crystal  symmetry  system  functional  remark  result
NaAuO2  I41/amd  -  HSE06  -  lattice thermal conductivity in its best direction at 300 K by the Boltzmann equation in HSE06 5.76 W/(m K)
tetragonal VLaO4  -  -  HSE06  -  lattice thermal conductivity in its best direction at 300 K by the Boltzmann equation in HSE06 10.13 W/(m K)
Ta2BeSiO8  I-4m2  temperature: 300  HSE06  -  lattice thermal conductivity in its best direction at 300 K by the Boltzmann equation in HSE06 15.58 W/(m K); mean lattice thermal conductivity with one isotope of each element at 300 K by the Boltzmann equation in HSE06 14.97 W/(m K); share of the heat-carrying phonons' scattering that is by four-phonon collisions at 300 K by the Boltzmann equation in HSE06 4.0 %; free path beyond which half of the heat is carried at 300 K by the Boltzmann equation in HSE06 61.1 nm; lattice thermal conductivity along a at 300 K by the Boltzmann equation in HSE06 15.58 W/(m K); lattice thermal conductivity along b at 300 K by the Boltzmann equation in HSE06 15.58 W/(m K)
MgBiSbTeO8  C2  temperature: 300  HSE06  -  lattice thermal conductivity in its best direction at 300 K by the Boltzmann equation in HSE06 7.66 W/(m K); mean lattice thermal conductivity with one isotope of each element at 300 K by the Boltzmann equation in HSE06 5.74 W/(m K); share of the heat-carrying phonons' scattering that is by four-phonon collisions at 300 K by the Boltzmann equation in HSE06 6.6 %; free path beyond which half of the heat is carried at 300 K by the Boltzmann equation in HSE06 31.0 nm; lattice thermal conductivity along a at 300 K by the Boltzmann equation in HSE06 4.24 W/(m K); lattice thermal conductivity along b at 300 K by the Boltzmann equation in HSE06 5.57 W/(m K)
Cs4Cu2Cd5S8  C2  temperature: 300  HSE06  -  lattice thermal conductivity in its best direction at 300 K by the Boltzmann equation in HSE06 0.51 W/(m K); mean lattice thermal conductivity with one isotope of each element at 300 K by the Boltzmann equation in HSE06 0.45 W/(m K); share of the heat-carrying phonons' scattering that is by four-phonon collisions at 300 K by the Boltzmann equation in HSE06 23.3 %; free path beyond which half of the heat is carried at 300 K by the Boltzmann equation in HSE06 4.6 nm; lattice thermal conductivity along a at 300 K by the Boltzmann equation in HSE06 0.51 W/(m K); lattice thermal conductivity along c at 300 K by the Boltzmann equation in HSE06 0.38 W/(m K)
Pd4NiO5  P42/m  temperature: 300  HSE06  without scattering by spins, k-mesh untested  lattice thermal conductivity in its best direction at 300 K by the Boltzmann equation in HSE06 61.58 W/(m K); mean lattice thermal conductivity with one isotope of each element at 300 K by the Boltzmann equation in HSE06 62.53 W/(m K); lattice thermal conductivity along a at 300 K by the Boltzmann equation in HSE06 55.11 W/(m K); lattice thermal conductivity along b at 300 K by the Boltzmann equation in HSE06 55.11 W/(m K); lattice thermal conductivity along c at 300 K by the Boltzmann equation in HSE06 61.58 W/(m K)
Be2PoTe  P-4m2  temperature: 300  HSE06  -  lattice thermal conductivity in its best direction at 300 K by the Boltzmann equation in HSE06 54.42 W/(m K); mean lattice thermal conductivity with one isotope of each element at 300 K by the Boltzmann equation in HSE06 61.77 W/(m K); share of the heat-carrying phonons' scattering that is by four-phonon collisions at 300 K by the Boltzmann equation in HSE06 9.3 %; free path beyond which half of the heat is carried at 300 K by the Boltzmann equation in HSE06 186.0 nm; lattice thermal conductivity along a at 300 K by the Boltzmann equation in HSE06 54.42 W/(m K); lattice thermal conductivity along b at 300 K by the Boltzmann equation in HSE06 54.42 W/(m K)
cubic MnSrO3  -  temperature: 300  HSE06  without scattering by spins  lattice thermal conductivity in its best direction at 300 K by the Boltzmann equation in HSE06 10.68 W/(m K); mean lattice thermal conductivity with one isotope of each element at 300 K by the Boltzmann equation in HSE06 10.70 W/(m K); lattice thermal conductivity along a at 300 K by the Boltzmann equation in HSE06 10.68 W/(m K); lattice thermal conductivity along b at 300 K by the Boltzmann equation in HSE06 10.68 W/(m K); lattice thermal conductivity along c at 300 K by the Boltzmann equation in HSE06 10.68 W/(m K)